## an α-In2Se3-type monolayer of Al2SeTe2 (Te-Al-Se-Al-Te from the bottom), in a form with sixfold metals and the middle anion off-centre, on its own relaxed lattice
DFT-LDA results
remark: not checked against measurements; the gap closes away from the polar form, so it's sensitive to the k-mesh
energy relative to the polar form: 118.08 meV per 5-atom cell

## α-In2Se3-type monolayer of AlGaTe3 (Te-Al-Te-Ga-Te from the bottom), AbBaC-stacked and polar, not strained to the reference, which is the polar form with its tetrahedral metal below
r²SCAN+rVV10 results
remark: not checked against measurements; the gap closes away from the polar form, so it's sensitive to the k-mesh; the polar form is unstable
energy relative to the polar form: -1.55 meV per 5-atom cell